Calculated properties

The etch step (*O)2SiF2 + Cl2(g) → (*O)SiClF2 + *OCl (Cl2 breaking the Si-O back bond; once the site has reacted with 1 HF) on OH-terminated amorphous SiO2 (4.1 OH nm⁻²) (at the Si that starts bonded to F at 1.57, F at 1.58, O at 1.60 and O at 1.61 Å, whose 1.60 Å bond breaks, 1.45 nm² cell) was studied in transition-state theory on HSE06-D3(BJ)//r²SCAN+rVV10 with a ωB97M-V cluster correction (remark: r2SCAN+rVV10 missed its lab check on barriers; a higher saddle may lie on the way; a lower path may exist; a spin crossing wasn't calculated; one patch of a glass that a learned potential made; one site of one small amorphous model; the surface is metastable, as it has a lower form), where its decadic logarithm of the barrier-crossing frequency per vacant site in s⁻¹ from the gas at 1 Torr and 25 °C equals -48.1, its decadic logarithm of the barrier-crossing frequency per vacant site in s⁻¹ from the gas at 1 Torr and 250 °C equals -26.5, its decadic logarithm of the barrier-crossing frequency per vacant site in s⁻¹ from the gas at 1 Torr and 600 °C equals -14.9, its log10 k (k in s⁻¹, reaction from the adsorbed state, 25 °C) equals -45.3, its log10 k (k in s⁻¹, reaction from the adsorbed state, 250 °C) equals -20.7 and its log10 k (k in s⁻¹, reaction from the adsorbed state, 600 °C) equals -7.6.